First-principles data

1. Sm(SeO3)Cl (Pnma, no. 62), H_i, in equilibrium with the competing phases the host would decompose into: r2SCAN with HSE06 band edges formation energy (charge +1, Fermi level at VBM) -1.60 eV, formation energy (charge 0, Fermi level at VBM) 1.91 eV, formation energy (charge -1, Fermi level at VBM) 5.72 eV
2. SrMg4Ga2(001) surface (Cmmm, no. 65), outermost layer half a plane of SrMg2, subsurface Mg2Ga2: r2SCAN E_surf 0.93 J m⁻²